{"formula": "Gd3NiPdAgIn3", "sg": "P-6", "xc": "r2SCAN", "average volume per atom [Å³/atom]": 22.1}
{"formula": "C10H11BrO3", "sg": "Cc", "xc": "HSE06", "calculated direct gap Eg^dir [eV]": 4.86, "calculated band gap with SOC [eV]": 4.85}
{"formula": "SrAg2Ta2O7", "sg": "Immm", "xc": "r2SCAN+SOC", "r2SCAN-calculated gap including spin-orbit effects [eV]": 1.42}
{"formula": "ScAs3O9", "sg": "Cc", "xc": "r2SCAN", "calculated direct gap Eg^dir [eV]": 4.22}
{"formula": "RbGaSnTe3", "sg": "Cmcm", "xc": "r2SCAN+rVV10", "αs (opaque sample) [%]": 67, "visible light transmittance of a 10 nm film [%]": 45, "spectral width of the indefinite-permittivity range [eV]": 0.00, "average interband ε₂ between 800 and 2500 nm": 3.4}
{"formula": "Cu2Zn3Ga", "sg": "C2/m", "xc": "r2SCAN", "Ga 4p orbital occupancy per atom": 3.2, "EF-referenced center of mass of the occupied Ga 4p partial DOS [eV]": -3.90}
{"formula": "NaNd(SO4)2", "sg": "P-1", "xc": "r2SCAN", "Nd 5d orbital occupancy per atom": 1.1, "DOS-weighted average of E − E_VBM over occupied Nd 5d states [eV]": -4.02, "S 3p orbital occupancy per atom": 1.2, "DOS-weighted average of E − E_VBM over occupied S 3p states [eV]": -6.20, "O 2p orbital occupancy per atom": 4.9, "DOS-weighted average of E − E_VBM over occupied O 2p states [eV]": -2.88}
{"formula": "V2GeN", "sg": "P63/mmc", "xc": "r2SCAN", "V 3d PDOS at EF (states/eV/V atom)": 0.72, "Ge 4s PDOS at EF (states/eV/Ge atom)": 0.012, "Ge 4p PDOS at EF (states/eV/Ge atom)": 0.12, "N 2p PDOS at EF (states/eV/N atom)": 0.056}
{"formula": "TlCaAsCl6", "sg": "P312", "xc": "HSE06", "calculated direct gap Eg^dir [eV]": 4.05, "calculated band gap with SOC [eV]": 3.46, "calculated lowest direct energy gap with spin–orbit effects [eV]": 3.92}
{"formula": "Ba3In4Bi4", "sg": "Immm", "xc": "r2SCAN+rVV10", "plasma frequency [eV]": 2.83, "RMS Fermi velocity [×10⁵ m/s]": 6.56, "ρλ [×10⁻¹⁶ Ω m²]": 43.5, "minimum unscreened plasma frequency [eV]": 2.00, "largest intraband plasma frequency [eV]": 3.28, "resistivity–mean free path product along the best axis [×10⁻¹⁶ Ω m²]": 32.6}
{"formula": "V2RhIr3", "sg": "Cmmm", "xc": "r2SCAN", "V 3d PDOS at EF (states/eV/V atom)": 0.88, "Rh 4d PDOS at EF (states/eV/Rh atom)": 0.50, "Ir 5d PDOS at EF (states/eV/Ir atom)": 0.43}
{"formula": "MgCrV3S8", "sg": "R3m", "xc": "r2SCAN", "density ρ [g/cm³]": 3.32}
{"formula": "Sc6RuAs2", "sg": "P-62m", "xc": "r2SCAN", "plasma frequency [eV]": 1.67, "RMS Fermi velocity [×10⁵ m/s]": 1.84, "ρλ [×10⁻¹⁶ Ω m²]": 35.0, "minimum unscreened plasma frequency [eV]": 1.37, "largest intraband plasma frequency [eV]": 2.15, "resistivity–mean free path product along the best axis [×10⁻¹⁶ Ω m²]": 21.7}
{"formula": "FrSbO3", "sg": "R-3", "xc": "r2SCAN+rVV10", "Sb 5s orbital occupancy per atom": 0.7, "DOS-weighted average of E − E_VBM over occupied Sb 5s states [eV]": -7.26, "Sb 5p orbital occupancy per atom": 1.1, "DOS-weighted average of E − E_VBM over occupied Sb 5p states [eV]": -3.68, "O 2p orbital occupancy per atom": 5.1, "DOS-weighted average of E − E_VBM over occupied O 2p states [eV]": -1.62}
{"formula": "C10H16O2", "sg": "Cc", "xc": "r2SCAN+rVV10", "∂Eg/∂p [meV/GPa]": -49.3, "calculated ∂Eg/∂(ln V) [eV]": 0.70, "calculated derivative of the smallest direct gap with respect to ln V [eV]": 0.66, "K [GPa]": 14.2}
{"formula": "RhSn4S8", "sg": "R-3m", "xc": "HSE06", "calculated band gap [eV]": 0.00}
{"formula": "C10H14Cl4N4Zn", "sg": "C2/c", "xc": "r2SCAN+rVV10", "average volume of zinc atoms by Bader partitioning [Å3]": 12.4, "average volume of carbon atoms by Bader partitioning [Å3]": 10.1, "average volume of nitrogen atoms by Bader partitioning [Å3]": 14.8, "average volume of hydrogen atoms by Bader partitioning [Å3]": 4.8, "average volume of chlorine atoms by Bader partitioning [Å3]": 33.5}
{"formula": "BaTiF6", "sg": "R-3m", "xc": "r2SCAN", "energy above the ground-state hull [meV atom⁻¹]": 0.0, "cohesive energy Ec [eV atom⁻¹]": 5.47, "density ρ [g/cm³]": 4.34}
{"formula": "YRuP", "sg": "P-62m", "xc": "r2SCAN", "ρ × λ (worst axis) [×10⁻¹⁶ Ω m²]": 140}
{"formula": "SrPtGa2Si", "sg": "Imm2", "xc": "r2SCAN", "average net Bader charge per Sr atom [e]": 1.37, "average net Bader charge per Pt atom [e]": -1.33, "average net Bader charge per Ga atom [e]": 0.03, "average net Bader charge per Si atom [e]": -0.10}
{"formula": "C13H10BrNO", "sg": "P-1", "xc": "r2SCAN+rVV10", "calculated band gap [eV]": 3.25}
{"formula": "HgSiF6", "sg": "R-3", "xc": "r2SCAN", "average volume per atom [Å³/atom]": 12.5}
{"formula": "MoNiPd4", "sg": "P2/m", "xc": "r2SCAN", "Ni quadrupolar coupling constant CQ (absolute value) [MHz]": 16.2, "Ni NQR frequency ν_NQR (highest line) [MHz]": 8.13}
{"formula": "GaSbO3", "sg": "R-3", "xc": "r2SCAN+rVV10", "C11 [GPa]": 195, "C12 [GPa]": 64.3, "C13 [GPa]": 13.6, "C33 [GPa]": 25.4, "C44 [GPa]": 11.9, "C14 [GPa]": 2.7}